Compound, Space group, Case, Method, Remark, Change in rigid work of separation per P atom relative to the pure crystal [eV], "Critical stress σc for rigid cleavage, estimated at the r²SCAN peak-stress opening [GPa]", "Relative change in peak traction compared with the pure crystal, estimated at the r2SCAN peak opening [%]"
Si (silicon), Fd-3m, "(111) cleavage through a layer of substitutional P on Si sites, 1.95 P atoms/nm² (1 per 4 primitive surface cells), charge-neutral supercell, cleaved between atomic layers 2.36 Å apart", r²SCAN+rVV10 on r²SCAN geometries, not checked against measurements, -1.51, 19.9, -12.3